- amorphous In-Zn-O with In:Zn = 1:2, O atom (neighbours Zn at 1.89 Å (which has 4 O), Zn at 1.96 Å (3 O), Zn at 1.99 Å (4 O), In at 2.44 Å (6 O); 3.7 Å from the defect) at an O vacancy holding one H (charge 0; as H on metal; the missing O was bonded to 1 In and 3 Zn; nearest metals Zn at 2.0 Å, Zn at 2.3 Å, Zn at 2.3 Å, In at 2.4 Å and Zn at 2.7 Å): LAK on r²SCAN geometries (remark: not checked against measurements; a learned potential made the glass; it may ionize in a larger cell; this form is never the stable one in HSE06) contact hyperfine parameter for O-17 -70.1 MHz, smallest-magnitude principal value of the ¹⁷O hyperfine tensor -56.4 MHz, principal value of A(¹⁷O) with the second-largest magnitude -56.6 MHz, largest-magnitude ¹⁷O A-tensor principal component -97.3 MHz
- aqueous Si(OSiH₃)₃-OH + H₃PO₄ + H₃O⁺ reaction (Si–O cleavage, SiO₂ cluster model), with 3 extra water molecules treated explicitly, 1 mol L⁻¹ preassembled etchant, via an associative pathway: ωB97M-V/SMD//B3LYP-D4 (remark: this method missed its lab check) relative electronic energy of TS1 (Si–O formation and H transfer, separated reactants set to zero) -9.7 kJ mol⁻¹, electronic energy of the intermediate (IM, adduct) relative to the separated-reactant asymptote -27.7 kJ mol⁻¹, TS2 electronic energy (Si-O bond breaks, vs. free reactants) -15.3 kJ mol⁻¹
- 6-cation-layer free-standing (101̄0) slab of hexagonal wurtzite ZnO (P63mc), p(2×1), clean surfaces, 1 Mg on Zn sites per 34 Å², dopants one cation layer below the surface: LDA on r²SCAN+rVV10 geometries (remark: not checked against measurements) solution energy (taking up rock-salt MgO and giving off wurtzite ZnO) 0.265 eV per Mg, change in the vacuum level difference across the slab relative to the undoped slab (surface closer to the dopants minus surface farther away) 0.02 eV
- amorphous In-Zn-O with In:Zn = 2:1, O atom (bonded to 3 In and 1 Zn at 2.00 to 2.28 Å), quenched sample no. 6, free of defects: r2SCAN meta-GGA (remark: such values missed their lab check; a learned potential made the glass) C_Q(¹⁷O) 2.32 MHz, η (EFG) 0.71
- 2H-tungsten disulfide, titanium on the tungsten site, N↑ − N↓ equivalent to 1 μB at q = -1 and 0 μB at q = -2: DD-r²SCAN (remark: an unsure charge correction; such values missed their lab check) relaxation energy in charge state -1, from the equilibrium geometry of charge state -2 0.02 eV, Huang–Rhys S of the final charge state -1 after a vertical transition at the geometry of charge state -2 0.95, energy of the effective phonon mode at charge -1, 1D configuration coordinate for the -1/-2 transition 18 meV, relaxation energy in charge state -2, from the equilibrium geometry of charge state -1 0.02 eV, Huang–Rhys S of the final charge state -2 after a vertical transition at the geometry of charge state -1 0.98, energy of the effective phonon mode at charge -2, 1D configuration coordinate for the -1/-2 transition 18 meV
- amorphous HfO2 with 6.7 F per nm², C atom (bonded to 3 H and Si; one of 3 alike) of intact adsorbed SiHMe3, coverage 0.84 per nm²: r²SCAN ΔSCF on r²SCAN+rVV10 geometries (remark: its lab check passed, but had no case like this; one small patch, and a learned potential made the glass; the surface is metastable, as it has a lower form) binding energy E_b of the carbon 1s level with respect to the vacuum level of the surface without adsorbates (calibrated to one measured line) 289.89 eV
- 6-atom Co cluster on the β-Si₃N₄(101̄0) surface with NH₂ and NH groups at 4.5 and 4.5 per nm², respectively, most stable horizontal arrangement: r²SCAN+rVV10 (remark: may include a change of the surface itself; the flat form isn't level) shortest Co-Co distance in the cluster 2.18 Å, closest contact with a surface N atom 2.02 Å, Σq_Bader over the cluster atoms -0.03 e, cluster-projected net spin moment, Hirshfeld scheme 12.0 μB, binding energy of the cluster to the surface, relative to the free cluster in the same frozen geometry (positive if bound) 4.08 eV
- amorphous GeS₂ network, one CH4 molecule, at the minimum-energy site of one simulation cell, centre 3.13 Å from the closest atom of the guest-free glass, closest contact H···S = 2.91 Å: r²SCAN+rVV10 (remark: not checked against measurements; a learned potential made the glass) E_sol (vs. free gas, < 0 if bound) -0.22 eV, vibrational zero-point contribution to the solution energy E_sol 0.04 eV
- hydroxylated monoclinic ZrO2(-111), with 4.5 bridging OH per nm², surface O atom (bonded to 3 Zr, and to Hf of the adsorbate; 0.6 Å below the adsorbate-free surface's top heavy atom) beside intact adsorbed HfBr4, coverage 0.75 per nm²: PBEsol ΔSCF on r²SCAN+rVV10 geometries (remark: its lab check passed, but had no case like this; a bond of the surface opens) binding energy E_b of the oxygen 1s level with respect to the vacuum level of the surface without adsorbates (calibrated to one measured line) 535.09 eV, O 1s relative binding energy (substrate line set to zero) 0.26 eV
- hydroxylated α-Al₂O₃ (0001) with terminal and bridging OH densities of 5.1 and 5.1 nm⁻² respectively, reaction O-H* + SiH2Cl2 → O-SiH2Cl* + HCl (first ligand exchange), 1.37 nm² supercell: r²SCAN+rVV10 highest occupied orbital energy E_HOMO of the unreacted slab (vacuum level at zero) -7.48 eV, vacuum-aligned lowest empty level of the slab before the surface reaction -1.76 eV, E_HOMO (slab, vs. vacuum, after reaction, any gas product removed) -7.45 eV, lowest unoccupied orbital energy of the slab on the vacuum scale after the step, once any gaseous product has left -1.71 eV
- MoCp2Cl2 adsorbed on Mo(110) precovered with 9.1 O per nm², 1.75 nm² cell: rev-vdW-DF2 net adsorbate charge (Bader partitioning of the electron density) -0.02 e, work-function difference between the surface with and without the adsorbate -1.93 eV, highest harmonic vibrational frequency of the adsorbate 3188 cm-1
- clean Ge(111)-2×2 with adatoms, reaction BCl3(g) → BCl2* + Cl* (dissociative adsorption; BCl2 goes to the Ge rest atom and Cl to the Ge adatom) at an adatom and the nearest rest atom (bare Ge and bare Ge), 1.66 nm² cell: transition-state theory on RPBE//r²SCAN+rVV10 (remark: r2SCAN+rVV10 missed its lab check on barriers) decadic logarithm of the rate per available site in 1/s, from the gas phase over the barrier, at 1 Torr and 300 °C -2.7, decadic logarithm of the rate per available site in 1/s, from the gas phase over the barrier, at 1 Torr and 400 °C -2.1, decadic logarithm of the rate per available site in 1/s, from the gas phase over the barrier, at 1 Torr and 500 °C -1.6
- rock-salt PbSe (Fm-3m), Mg on Pb's site: HSE06 hybrid DFT d_NN(Mg–Se) at q = 0 2.79 Å, magnitude of the Mg displacement from its lattice site for defect charge 0 0.00 Å
- reaction Ir(C2H4)2(acac)* → Ir(C2H4)(acac)* + C2H4* on Ir(111) precovered with 7.4 O per nm², 1.61 nm² cell, acac: acetylacetonate: harmonic transition-state theory on r²SCAN+rVV10//rev-vdW-DF2 (remark: the same calculation in rev-vdW-DF2 missed its lab check on clean surfaces' barriers; any barrier to entering the layer is left out; may be too fast, as any rise to the separated fragments isn't counted) log10 of the probability of reaction per impinging gas molecule at 300 °C, provided the layer does not block it 0.0
- GaN (gallium nitride), defect pair of a nitrogen monovacancy and manganese on the gallium site, charge -1, spin 2, about C1 symmetry, nucleus: Mn with 3 N at 2.10 to 2.14 Å, part of the defect and with the most spin: r²SCAN on HSE06 geometries (remark: transition-metal guests' couplings missed their lab check; may be spin-contaminated; the orbital term is left out, and may be large) isotropic part of the manganese-55 hyperfine interaction -69.0 MHz, dipolar part T of the ⁵⁵Mn hyperfine interaction (A∥ = a_iso + 2T) 12.0 MHz
- W(OH)F₅ + H₂O → W(OH)₂F₄ + HF (gas-phase protonolysis): transition-state theory with Eckart tunneling on ωB97M-V//ωB97X-D3(BJ) (remark: this method missed its lab check on rates) common logarithm of the limiting high-pressure reaction probability per collision at 100 °C -14.6, common logarithm of the limiting high-pressure reaction probability per collision at 200 °C -12.7, common logarithm of the limiting high-pressure reaction probability per collision at 300 °C -11.5, common logarithm of the limiting high-pressure reaction probability per collision at 400 °C -10.6
- ligand-exchange intermediate for GaH(CH₃)₂(g) + BH₃(g) → GaH₂(CH₃)(g) + BH₂CH₃(g), singlet state, old and new bonds both present: r²SCAN-D4//ωB97X-D3(BJ) (remark: not checked against measurements) 298 K enthalpy referenced to the isolated reactants -125.2 kJ mol⁻¹
- gas-phase dissociative ionization e⁻ + MnCp(CO)(PH3) → Mn(CO)(PH3) + Cp⁺ + 2 e⁻: PBE0-D3(BJ)//ωB97X-D3(BJ) (remark: not checked against measurements; a ground state's spin is unsure) thermochemical threshold E_th(0 K) 11.75 eV
- Pd grain-boundary diffusion in the Σ = 11 (113)[11̄0] symmetric tilt GB of FCC Cu: DFT (PBEsol) (remark: the same calculation in r2SCAN missed its lab check) Pd–V pair migration energy along [11̄0] (Cu sites) 0.47 eV, Pd–V pair migration energy along [332̄] (Cu sites) 0.93 eV
- SiH₃N(CH₃)₂ adsorbate on delta-Ni₂Si(100) indexed with b < a < c, Ni termination, precovered with Si at 13.4 nm⁻², surface cell area 1.05 nm²: optB88-vdW//rev-vdW-DF2 (remark: the same calculation in rev-vdW-DF2 missed its lab check on clean surfaces; the surface itself rearranges; an adsorbed state may be short-lived; it may split as it lands; the clean surface was searched harder than the layer; it binds differently on the clean surface) weakening of adsorption relative to the clean surface (positive if weaker) 1.20 eV
- wurtzite-type ZnO(101̄0), clean surface, etch step (*Br)2(*O)2(*OH)Zn → the surface without it + ZnBr2(g) (ZnBr2 leaving; once the site has reacted with 2 HBr), 1.34 nm² surface cell: r²SCAN+rVV10 ZPE correction to the reaction energy with products fully separated -0.02 eV
- triethylgallium on clean aluminum (111), non-dissociative adsorption, θ = 0.91 nm⁻²: r²SCAN+rVV10 (remark: at best metastable, as a reacted form is lower in r2SCAN+rVV10) E_def,surf 0.01 eV, adsorbate distortion energy 0.61 eV, adsorbate-surface interaction energy relative to the deformed fragments -1.35 eV, ΔE_c,nl on adsorption (nonlocal dispersion term) -0.50 eV
- interstitial Ni atom in borosilicate glass with a B:Si ratio of 4:15, average of the lowest-energy sites of the cells: PBEsol on r²SCAN geometries (remark: not checked against measurements; the glass is a bond-switching model) double donor level (2+/1+) above E_v 0.62 eV, donor level (1+/0) above E_v 2.88 eV, acceptor ionization energy (0/1-) 4.23 eV
- InP (indium phosphide), defect pair of an indium monovacancy and oxygen on the phosphorus site, charge -1, spin 1/2, about Cs symmetry, nucleus: In with 4 P at 2.53 to 2.60 Å, 6.36 Å from the atom with the most spin, mean of 2 alike: HSE06 hybrid DFT (remark: the isotropic part lacks core polarization) ¹¹⁵In isotropic hyperfine constant 34.2 MHz, ¹¹⁵In anisotropic HF coupling A_aniso (A∥ = A_iso + 2A_aniso) 3.86 MHz